| crystal | symmetry | theory | result |
|---|---|---|---|
| Eu2O2S | P-3m1 | r2SCAN meta-GGA | interband imaginary permittivity ε″ at 3 eV 0.78; interband imaginary permittivity ε″ at 5 eV 2.8 |
| V$_{3}$TiO$_{9}$ | Cc | r²SCAN+U | Bader volume averaged over Ti sites 6.8 Å3; Bader volume averaged over V sites 8.1 Å3; Bader volume averaged over O sites 17.5 Å3 |
| BaFe(AsO4)2 | C2 | r²SCAN+U | m$_{h}$* (4° from a) 2.0 m₀; hole eff. mass (b direction) 7.9 m₀; m* of holes at 4° from the normal to (001) 11 m₀ |
| Ni$_{15}$O$_{16}$ | R$\bar{3}$m | HSE06 hybrid DFT | calculated energy band gap 0.0 eV |